According to GGA-PBE, ordered Sn0.125Si0.375Ge0.5 [Pmm2] (-1% equibiaxial strain in (001)) (remark: without LO-TO splitting) has an ω_max(Γ) of 397 cm⁻¹.